transition-state theory on PBEsol with r2SCAN+rVV10's prefactor predicts that an individual Ru adatom at the Re(0001) B-step with triangular microfacets (remark: the same calculation in r2SCAN+rVV10 missed its lab check on barriers) has a terrace hopping rate per path at 25 °C of 7700 s⁻¹, a terrace hopping rate per path at 100 °C of 430000 s⁻¹, a terrace hopping rate per path at 250 °C of 4.3e+07 s⁻¹ and a terrace hopping rate per path at 400 °C of 5.5e+08 s⁻¹.